DFT results

CCSD(T)//ωB97X-D3(BJ) run on F atom elimination from SbFBr2 upon gas-phase electron capture to leave the SbBr2⁻ anion (remark: not checked against measurements; a ground state's spin is unsure) finished: 0 K thermochemical threshold energy = 2.60 eV
ωB97M-V//ωB97X-D3(BJ) run on gas-phase dissociative ionization e⁻ + Ni(CO)2(py) → Ni(CO)(py) + CO⁺ + 2 e⁻, py: pyridine (remark: not checked against measurements) finished: 0 K thermochemical threshold energy = 15.26 eV
PBE0-D3(BJ)//ωB97X-D3(BJ) run on gas-phase dissociative electron attachment e⁻ + acnac → CH3C(O)CHC(CH3)NCH2⁻ + H, parent molecule: the neutral radical of the 4-methylamino-3-penten-2-onato ligand (remark: not checked against measurements) finished: 0 K thermochemical threshold energy = 1.05 eV
ωB97M-V//ωB97X-D3(BJ) run on gas-phase ion-pair formation e⁻ + GaH2(OSiMe3) → GaH(OSiMe3)⁺ (rearranged) + H⁻ + e⁻ (remark: not checked against measurements) finished: 0 K thermochemical threshold energy = 9.33 eV
B2GP-PLYP-D3(BJ)//ωB97X-D3(BJ) run on the gas-phase dissociative electron attachment e⁻ + ZnCl2(AsH3) → ZnCl2⁻ + AsH3 (remark: not checked against measurements) finished: 0 K thermochemical threshold energy = -0.73 eV
ωB97M-V//ωB97X-D3(BJ) run on the gas-phase dissociative electron attachment e⁻ + [AlI3]2 → AlI3⁻ + AlI3 (remark: not checked against measurements) finished: 0 K thermochemical threshold energy = -0.58 eV
r²SCAN-D4//ωB97X-D3(BJ) run on gas-phase negative ion formation via e⁻ + HfCl2Br → HfCl2 + Br⁻ (remark: not checked against measurements) finished: 0 K thermochemical threshold energy = 1.42 eV
r²SCAN-D4//ωB97X-D3(BJ) run on gas-phase dissociative ionization e⁻ + Hdmamp → (CH3)2NCH2C(CH3)2⁺ (rearranged) + OH + 2 e⁻, parent molecule: 1-dimethylamino-2-methyl-2-propanol finished: 0 K thermochemical threshold energy = 9.37 eV
B2GP-PLYP-D3(BJ)//ωB97X-D3(BJ) run on electron-induced loss of a singly charged oxygen cation from gas-phase P(O)H2 leaving neutral PH2 and 2 free electrons (remark: not checked against measurements) finished: 0 K thermochemical threshold energy = 18.23 eV
ωB97M-V//ωB97X-D3(BJ) run on gas-phase negative ion formation via e⁻ + SnF4(OH2) → SnF3(OH2) + F⁻ (remark: not checked against measurements) finished: 0 K thermochemical threshold energy = 1.35 eV
PBE0-D3(BJ)//ωB97X-D3(BJ) run on Cl atom elimination from MoOFCl upon gas-phase electron capture to leave the MoOF⁻ anion (remark: not checked against measurements) finished: 0 K thermochemical threshold energy = 3.19 eV
ωB97M-V//ωB97X-D3(BJ) run on gas-phase dissociative electron attachment e⁻ + SeMe(SMe) → SeMe + SMe⁻ (remark: not checked against measurements) finished: 0 K thermochemical threshold energy = 0.54 eV
r²SCAN-D4//ωB97X-D3(BJ) run on gas-phase dissociative ionization e⁻ + AlCl2(dmp) → AlCl2⁺ + dmp + 2 e⁻, dmp: 3-dimethylaminopropyl (remark: not checked against measurements) finished: 0 K thermochemical threshold energy = 12.40 eV
PBE0-D3(BJ)//ωB97X-D3(BJ) run on ionizing electron–Si(SH)3 collision producing Si(SH)2 + SH⁺ + 2e in the gas phase (remark: not checked against measurements) finished: 0 K thermochemical threshold energy = 12.45 eV
PBE0-D3(BJ)//ωB97X-D3(BJ) run on gas-phase dissociative ionization e⁻ + Mg(NMe2)(OH) → Mg(NMe2)⁺ + OH + 2 e⁻ (remark: not checked against measurements; a ground state's spin is unsure) finished: 0 K thermochemical threshold energy = 11.18 eV
r²SCAN-D4//ωB97X-D3(BJ) run on gas-phase dissociative electron attachment e⁻ + PGMEA → CH3OCH2CHCH3 + OAc⁻, parent molecule: 1-methoxy-2-propyl acetate (remark: not checked against measurements) finished: 0 K thermochemical threshold energy = 0.41 eV
PBE0-D3(BJ)//ωB97X-D3(BJ) run on gas-phase DI channel e⁻ + SeCl(NCO) → 2e⁻ + Se(NCO)⁺ + Cl (remark: not checked against measurements) finished: 0 K thermochemical threshold energy = 11.50 eV
CCSD(T)//ωB97X-D3(BJ) run on electron-induced loss of a singly charged fluorine cation from gas-phase SiH2FI leaving neutral SiH2I and 2 free electrons (remark: not checked against measurements) finished: 0 K thermochemical threshold energy = 23.75 eV
ωB97M-V//ωB97X-D3(BJ) run on gas-phase dissociative ionization e⁻ + Se(SiMe3)Cl → SeCl + SiMe3⁺ + 2 e⁻ (remark: not checked against measurements) finished: 0 K thermochemical threshold energy = 9.46 eV
B2GP-PLYP-D3(BJ)//ωB97X-D3(BJ) run on gas-phase DI channel e⁻ + NbF5(PH3) → 2e⁻ + NbF4(PH3)⁺ + F (remark: not checked against measurements) finished: 0 K thermochemical threshold energy = 12.60 eV
PBE0-D3(BJ)//ωB97X-D3(BJ) run on gas-phase dissociative electron attachment e⁻ + BMe2(StBu) → BMe(StBu)⁻ + CH3 (remark: not checked against measurements) finished: 0 K thermochemical threshold energy = 3.71 eV
r²SCAN-D4//ωB97X-D3(BJ) run on gas-phase ion-pair formation e⁻ + SiH2(SMe2) → SiH2⁻ + Me2S⁺ + e⁻ (remark: not checked against measurements) finished: 0 K thermochemical threshold energy = 8.35 eV
PBE0-D3(BJ)//ωB97X-D3(BJ) run on gas-phase negative ion formation via e⁻ + CoHF → CoH + F⁻ (remark: not checked against measurements) finished: 0 K thermochemical threshold energy = 1.71 eV
r²SCAN-D4//ωB97X-D3(BJ) run on the gas-phase dissociative electron attachment e⁻ + WF2Cl → WF2 + Cl⁻ (remark: not checked against measurements; a ground state's spin is unsure) finished: 0 K thermochemical threshold energy = 0.88 eV
CCSD(T)//ωB97X-D3(BJ) run on gas-phase ion-pair formation e⁻ + SiMe(OMe)3 → Si(OMe)3⁺ + CH3⁻ + e⁻ (remark: not checked against measurements) finished: 0 K thermochemical threshold energy = 10.13 eV
B2GP-PLYP-D3(BJ)//ωB97X-D3(BJ) run on the gas-phase ion-pair formation e⁻ + Se(OEt)2 → Se(OEt)⁻ + OEt⁺ (rearranged) + e⁻ (remark: not checked against measurements) finished: 0 K thermochemical threshold energy = 6.90 eV
r²SCAN-D4//ωB97X-D3(BJ) run on gas-phase dissociative electron attachment e⁻ + Rh(acac)(C4H6) → Rh(C4H6) + acac⁻, acac: acetylacetonato, ligand: butadiene (remark: not checked against measurements) finished: 0 K thermochemical threshold energy = 1.85 eV
r²SCAN-D4//ωB97X-D3(BJ) run on gas-phase dissociative ionization e⁻ + C5F12 → n-C3F7 + C2F5⁺ + 2 e⁻, parent molecule: perfluoropentane finished: 0 K thermochemical threshold energy = 12.62 eV
CCSD(T)//ωB97X-D3(BJ) run on gas-phase dissociative ionization e⁻ + ZnMe(OiPr) → ZnMe + OiPr⁺ (rearranged) + 2 e⁻ (remark: not checked against measurements) finished: 0 K thermochemical threshold energy = 9.72 eV
r²SCAN-D4//ωB97X-D3(BJ) run on electron-induced loss of a singly charged bromine cation from gas-phase AsOBr leaving neutral AsO and 2 free electrons (remark: not checked against measurements) finished: 0 K thermochemical threshold energy = 14.83 eV
B2GP-PLYP-D3(BJ)//ωB97X-D3(BJ) run on gas-phase dissociative ionization e⁻ + SiCpCl3 → SiCpCl2⁺ + Cl + 2 e⁻ (remark: not checked against measurements) finished: 0 K thermochemical threshold energy = 11.14 eV
B2GP-PLYP-D3(BJ)//ωB97X-D3(BJ) run on the gas-phase dissociative ionization e⁻ + dmbd → CH3C(CH2)C(CH)CH3⁺ (rearranged) + H + 2 e⁻, parent molecule: 2,3-dimethyl-1,3-butadiene (remark: this method's mean absolute error is over its lab check's limit) finished: 0 K thermochemical threshold energy = 10.86 eV